## SnPb3Te4 (Pm-3m)
optB88-vdW results
mean atomic volume: 35.9 Å3/atom